## As2SeS2, 2D sheet, isotropic in-plane strain of +2%
BLYP results
effective mass of electrons: 1.42 m_e

## wurtzite cadmium selenide [P6_3mc, no. 186], uniaxial strain ε = +1% along [0001]
HSE06@PBE results
theoretical band gap: 1.41 eV
observed: unstrained CdSe (P63mc): band gap = 1.74 eV (300 K)

## ZnBi2O6 [P4_2/mnm, no. 136]
PBE results
volume per atom: 13.5 Å3/atom

## Ge4N4OS [Cm]
LDA results
minimum distance from N to its nearest neighbors: 1.817 Å
longest N bond length in the first coordination shell: 1.856 Å